HSE06 on r2SCAN geometries gives an In atom (bonded to 5 O; to 4 O without the defect; 2.65 Å from the defect) at interstitial H (charge -1; as a hydroxyl; nearest metals Zn at 2.4 Å, In at 2.7 Å, In at 2.8 Å, Zn at 2.9 Å and In at 2.9 Å) in low-density a-InGaZnO4 model with ρ = 4.75 g·cm⁻³ (remark: such values missed their lab check, which had only other elements; a learned potential made the glass; metals trap two of the electrons, and in HSE06 such forms are almost never as stable as charge +1; includes a lasting rearrangement of the glass) a ¹¹⁵In nuclear quadrupole coupling constant (C_Q) of 77 MHz.
DD-r2SCAN gives the Si–vacancy complex (Si_N–Va_N) in β-Si3N4 (N sites with 3 Si ligands, mean bond length 1.74 Å, and 3 Si ligands, mean bond length 1.74 Å, net spin moment 1 μB when the charge is -1 and 0 μB when it is -2) (remark: one charge is never the lowest (negative U); such values missed their lab check) a relaxation energy in charge state -1, from the equilibrium geometry of charge state -2 of 0.83 eV, a Huang–Rhys factor for lattice relaxation after the charge-state change -2 → -1, evaluated in charge state -1 of 17, an effective phonon frequency ħΩ for charge state -1 in the -1/-2 configuration coordinate diagram of 40 meV, a relaxation energy in charge state -2, from the equilibrium geometry of charge state -1 of 0.76 eV, a Huang–Rhys factor for lattice relaxation after the charge-state change -1 → -2, evaluated in charge state -2 of 16 and an effective phonon frequency ħΩ for charge state -2 in the -1/-2 configuration coordinate diagram of 39 meV.
GGA-PBEsol predicts that the band of the bend of OH bonded to two Al and Hf (the lower in wavenumber of 2 such; 2 modes per cell) at the reacting site before the step O-H* + O-HfCl3* → (O)2HfCl2* + HCl (earlier: HfCl4 binds at O-H and loses Cl as HCl) on α-Al2O3(0001) (hydroxylated, bridging OH: 15.3 nm⁻²) (1.4 nm² surface cell) (remark: not checked against measurements) has an absolute IR intensity A per cell (E-field perpendicular to the surface) of 8.7 km/mol.
HSE06 ΔSCF on r2SCAN+rVV10 geometries gives a surface Hf atom (bonded to 5 O, and to F of the adsorbate; 1.0 Å below the adsorbate-free surface's top heavy atom) beside reacted NF3 (split into NO (with O from the slab, with no bond to the surface) and 3 × F (on Hf)) on clean m-HfO2(-111) (at a coverage of 0.76/nm²) (remark: its lab check passed, but had no case like this; other products may be lower; less sure for a transition metal in a compound) a XPS chemical shift of Hf 4f7/2 from the substrate component of 0.58 eV.